Simulation summary

We ran r2SCAN on the (010) surface of Ti2VN3 (P21/m) (8.8 Å film) and found that its density of states N(E) averaged over approximately EF ± 0.2 eV is 0.419 states/eV per atom.
We ran r2SCAN on a (010) slab of orthorhombic IrCoNiAl3 (#38) (8.2 Å film) (remark: doubtful) and found that its density of states N(E) averaged over approximately EF ± 0.2 eV is 0.351 states/eV per atom and its spin polarization P close to the Fermi level is -16.96 %.